Simulation summary

According to DFT (PBEsol), Ca7Ba2Se3Te6 [Cm] has a reciprocal of the direction-averaged inverse hole effective mass of 0.355 m0 and a ΔH_mix relative to Ca3SeTe2 (P-3m1) and Ba3SeTe2 (P-3m1) of 34.27 meV per atom.